At the r2SCAN level, Gd_Ta in M'-yttrium tantalate [No. 13] (1 in 4) shows a net spin magnetic moment per cell of 5 μB and a largest local magnetic moment (spin contribution) of 6.701 μB.
According to EV93, Va_Rb⁰ in RbMgBO3 [No. 198] (24-atom cell) has a net spin magnetic moment per cell of 1.001 μB and a largest local magnetic moment (spin contribution) of 0.099 μB.
According to r2SCAN, a neutral V-on-Ta antisite in TaVPt6 [P4/mmm] (32-atom cell) (remark: doubtful) has a net spin magnetic moment per cell of 9.18 μB.
According to AM05, Ag_Ca in CaPbHf2O6 [No. 44] (1 in 4) (remark: doubtful) has a net spin magnetic moment per cell of 0.003 μB and a largest local magnetic moment (spin contribution) of 0.000 μB.